Task: estimate the HISS result for S on the O site in monoclinic ZrO2 [P2_1/c] (at the O site with 3 Zr neighbors (average distance 2.09 Å), spin moment 1 μB in the +1 charge state and 0 μB in the 0 charge state) (remark: it has rearranged away from the named sites; one charge is never the lowest (negative U); the host also self-traps holes; such values missed their lab check).
Answer: emission FWHM at 0 K for hole capture in charge state 0 0.46 eV

Task: estimate the ωB97M-V//r²SCAN+rVV10 result for the H2O/amorphous Al2O3 adsorption system with a bare substrate (coverage 0.90 per nm², reacted: split into OH (on Al) and H (on O), 1 O-H bond opened) (remark: not checked against measurements; one small patch, and a learned potential made the glass; other products may be lower).
Answer: adsorption energy of the reacted state relative to the gas-phase molecule (negative if exothermic) -2.10 eV

Q: What does RPBE//rev-vdW-DF2 give for adsorbed H2 on Ru(0001) with preadsorbed CH3 at 6.9 per nm² (in-plane cell area 1.02 nm²) (remark: the same calculation in rev-vdW-DF2 missed its lab check on clean surfaces)?
A: The adsorption energy ΔE_ads (exothermic negative) is -0.10 eV.

Q: What does RPBE-D3//r²SCAN+rVV10 give for N2 adsorbed on the clean Cu2O(111) surface (non-dissociative adsorption, θ = 0.81 nm⁻²) (remark: distant slab atoms move, so it may depend on the cell's size; the surface is metastable, as it has a lower form)?
A: The adsorbate binding energy E_b (more negative = stronger binding) is -0.57 eV.

Task: estimate the r²SCAN+rVV10 result for initially clean anatase TiO2(101) after adsorption of 5.2 HF/nm² (surface area of 1.16 nm² per cell).
Answer: vacuum potential energy step change from the unmodified surface, relative to the deep-slab potential 0.20 eV

Task: estimate the ωB97M-V//ωB97X-D3(BJ) result for gaseous RuF2Cl⁺ (cation of: chlorodifluororuthenium) (remark: a ground state's spin is unsure).
Answer: spin multiplicity of the ground state 5

Q: What does transition-state theory on rev-vdW-DF2//r²SCAN+rVV10 give for the reaction PhPO3H2 → C6H6O3P* + H* (by O-H scission, opening one of the surface's Si-O bonds; PhPO3H2 = phenylphosphonic acid) on SiOCH, modeled as methylated amorphous SiO2 with 2.8 Si-CH3 and 1.4 OH per nm² (A = 1.45 nm², P = 10 Pa) (remark: this method missed its lab check on sticking probabilities; a lower path may exist; one patch of a glass that a learned potential made; the slab may have a lower form; with estimated vibrations)?
A: The log10(k/s⁻¹) from the adsorbed state at 250 °C is -3.3.

Task: estimate the PBE0-D3(BJ)/SMD//B3LYP-D4 with 12 explicit outer waters result for the dissociation H4P2O7 ⇌ H3P2O7⁻ + H⁺ in water (ligand, in any protonation state: pyrophosphate) (remark: the method's mean absolute error on like measurements is 1.6 log units; a species often fell apart among outer waters).
Answer: acid dissociation constant (pKa) at 25 °C -3.0

Task: estimate the HSE06 on r²SCAN+rVV10 geometries result for Bi-doped Pbcn HfO2 (12.5 cat.% Bi) with compensating O vacancies on 3.12% of O sites (cell and ions relaxed to zero stress, single Hf28Bi4O62 SQS cell) (remark: not checked against measurements).
Answer: calculated band gap E_g (counting any defect levels) 3.95 eV

Task: estimate the harmonic transition-state theory on rev-vdW-DF2 result for the surface reaction CH3CH* + O* ⟶ CH3C* + OH* on the Co(0001) slab (remark: this method missed its lab check on barriers).
Answer: base-10 logarithm of the per-site forward rate constant in s⁻¹ at 200 °C and unit coverages 2.9, base-10 logarithm of the per-site forward rate constant in s⁻¹ at 300 °C and unit coverages 4.8, base-10 logarithm of the per-site forward rate constant in s⁻¹ at 400 °C and unit coverages 6.1 and log10 k_b (s⁻¹ per site, unit coverages) at 300 °C 1.9

Task: estimate the CCSD(T)//ωB97X-D3(BJ) result for gaseous Si(OMe) (name: methoxosilicon) (remark: not checked against measurements).
Answer: vertical ionization potential 6.71 eV, ionization energy (adiabatic) 6.21 eV, electron affinity at the fixed neutral geometry 0.30 eV, adiabatic electron affinity 0.46 eV and vertical electron detachment energy of the anion 0.61 eV

Q: What does DFT-r2SCAN give for a Ga atom (bonded to 4 O; 3.00 Å from the defect) at interstitial H (charge -1; as a hydroxyl; nearest metals Zn at 2.4 Å, In at 2.7 Å, Ga at 3.0 Å, Zn at 3.4 Å and Zn at 4.0 Å) in a-InGaZnO4 (low density, 4.75 g/cc) (remark: not checked against measurements; a learned potential made the glass; metals trap two of the electrons, and in HSE06 such forms are almost never as stable as charge +1; includes a lasting rearrangement of the glass; without the cell's charged background, about 0.2 eV higher per unit of positive charge; with the core hole its sign may differ)?
A: The initial-state Ga 1s core-level shift (CLS) from the mean Ga binding energy in the defect-free film is 0.44 eV and the initial-state Ga 1s core-level shift (CLS) from the same atom's binding energy in the pristine structure is 0.07 eV.

Task: estimate the DFT-r2SCAN result for an O vacancy (charge +1; the missing O was bonded to 3 Ga; nearest metals Ga at 1.7 Å, Ga at 1.7 Å, Ga at 1.9 Å, Ga at 3.2 Å and Zn at 3.3 Å) in amorphous Ga-Zn oxide (Ga:Zn = 5:1) (remark: not checked against measurements; a learned potential made the glass; this form is never the stable one in HSE06).
Answer: standard deviation of the full EPR spectrum due to In, Ga and H hyperfine splittings 72.3 mT, root-mean-square width of the entire electron spin resonance spectrum arising from indium, gallium and hydrogen hyperfine interactions (neglecting the nucleus that broadens it most) 25.7 mT and spin-density participation ratio normalised to a cell of about 170 atoms 0.044

Task: estimate the r²SCAN ΔSCF on HSE06 geometries result for a Hf atom (bonded to 6 O at 1.98 to 2.43 Å and 1 F at 2.29 Å; bonded to the added F; 2.2 Å into the amorphous HfO2 from the interface) at an O vacancy with added 2 F (charge 0; 0.8 Å into the amorphous HfO2 from the interface) in a stack of amorphous HfO2 on an amorphous InGaZnO4 substrate (remark: atoms' shifts narrowly missed their lab check; one small model of the interface; includes a wider rearrangement of the stack; atoms move off their sites; the frozen core made Hf's shifts 21% too large in test molecules).
Answer: Hf 4f BE shift vs. the same atom without the defect -0.13 eV

Task: estimate the DFT-HSE06 result for Zr-site S in free-standing 1T-ZrS2 single layer (remark: such sites, shapes and spins missed their lab check).
Answer: μ_spin, net, at charge +2 0.0 μ_B, μ_spin, net, at charge +1 1 μ_B, μ_spin, net, at charge 0 0.0 μ_B, μ_spin, net, at charge -1 1 μ_B and μ_spin, net, at charge -2 0.0 μ_B

Task: estimate the r²SCAN with half a core hole result for an O atom (neighbours Ga at 1.85 Å (which has 4 O), Ga at 1.85 Å (4 O), Ga at 2.25 Å (5 O)) in Ga2O3 (amorphous) (sample 1, generated by quenching, no defect introduced, smeared by 1 eV, energy axis anchored to the peak position measured for ZnO) (remark: such values missed their lab check; a learned potential made the glass).
Answer: O K-edge absorption onset at a cross section of 0.25 Mb 532.42 eV, spectral centroid E_c of the oxygen K-edge absorption in the range 528 to 548 eV 538.81 eV, O K-edge NEXAFS peak position (1st of 3) 534.0 eV, photon energy of O K-edge absorption peak 2 of 3 538.0 eV and O K-edge XANES peak position (peak 3 of 3) 542.7 eV

Q: What does PBEsol on HSE06 geometries give for a H interstitial defect paired with La on the Hf site in monoclinic HfO2 [P2_1/c] (charge +1, spin 1/2, about C1 symmetry, nucleus: H with 1 O at 0.98 Å, 1 Hf at 2.33 Å and 1 La at 2.85 Å, part of the defect, 3.95 Å from the atom with the most spin)?
A: The ¹H isotropic hyperfine coupling constant is -0.04 MHz, the ¹H dipolar hyperfine coupling T (A∥ = a_iso + 2T) is 0.76 MHz and the Voronoi atomic spin population ρ is 0.000 electrons.

Task: estimate the HSE06 + transition-state theory with a kT/h prefactor result for a Si dangling bond (backed by three Si) near the interface of HfO2/SiO2 on Si(001) (0.6 Å into the Si from interface 4, the lower (001) face of Si against SiO2, total charge 0, reaction: Si-F + H2O → Si-OH + HF) (remark: one path at one site in one model; not checked against measurements).
Answer: decadic logarithm of the forward rate constant in 1/s, corrected for zero-point energy, at 125 °C -3.3, decadic logarithm of the forward rate constant in 1/s, corrected for zero-point energy, at 400 °C 3.6, log10 of the ZPE-corrected reverse rate constant in s⁻¹ at 125 °C 0.6 and log10 of the ZPE-corrected reverse rate constant in s⁻¹ at 400 °C 5.8

Task: estimate the rev-vdW-DF2 with HSE06 band edges result for interstitial O in Ta3N5 [Cmcm] (with the pure elements as reservoirs) (remark: a lower state may be missing; not checked against measurements).
Answer: formation energy (E_F = E_g/2) -0.95 eV and ground-state defect charge for E_F − E_V = E_g/2 0.00 e

Q: What does ωB97X-D3(BJ) give for the TS of the ligand exchange BCl3(g) + Al(CH3)3(g) → BCl2CH3(g) + Al(CH3)2Cl(g) (on the singlet surface)?
A: The bond-breaking B···Cl distance is 1.81 Å, the Mayer bond index of the breaking B···Cl bond is 1.05, the bond-breaking Al···C distance is 2.00 Å, the Mayer bond index of the breaking Al···C bond is 0.88, the incipient B–C bond distance is 2.50 Å and the BO_Mayer(B–C) of the forming bond is 0.22.

Task: estimate the r²SCAN on r²SCAN+rVV10 geometries result for a surface W atom (bonded to 10 W, and to O and Cl of the adsorbate; 0.1 Å above the adsorbate-free surface's top heavy atom) beside intact adsorbed MoO2Cl2 on bare W(110) slab (areal coverage of 0.88 per square nanometer) (remark: partly dissociated, with a bond stretched by over 18%; at best metastable, as a reacted form is lower).
Answer: Bader charge on W in the ground state 0.43 e and Bader charge on core-ionised W, counting the hole's positive charge -0.12 e

Q: What does r²SCAN+rVV10 give for the etch step (*Si)2(*SiH)Si(NH2) + HF(g) + H2O(g) → (*Si)(*SiH)SiF(NH2) + *SiH + H2O(g) (HF breaking the Si-Si back bond, with H2O as the proton's relay) on Si(100)-(2×1), with one NH2 and one H on each dimer, and every NH2 on the same side of the row (1.18 nm² cell) (remark: its k-points omit Γ, so the gap may be too wide)?
A: The E_HOMO − E_vac of the slab before reaction is -4.53 eV, the lowest unoccupied orbital energy of the initial slab on the absolute vacuum scale is -3.02 eV and the position of the slab's highest occupied electronic level after the step and loss of any gaseous product (vacuum level set to zero) is -4.59 eV.

Task: estimate the TASK on r²SCAN geometries result for monoclinic β-Ga2O3 (C2/m) with 8.33% of the Ga atoms replaced by Si (3.2×10²¹ cm⁻³) (neutral dopants periodically arranged on sites with 4-fold oxygen coordination, undoped lattice constants from r2SCAN, SOC omitted) (remark: the same calculation in HSE06 missed its lab check).
Answer: height of the Fermi level above the valence band top 5.756 eV, increase in the optical absorption threshold energy 1.703 eV, optical effective mass of electrons m*_opt 0.608 m_0 and ħω_p 2.68 eV

Task: estimate the DFT-r2SCAN result for rock salt AlN (stress-free) (remark: the same calculation in r2SCAN+rVV10 missed its lab check).
Answer: energy referenced to the wurtzite polymorph 342.2 meV per formula unit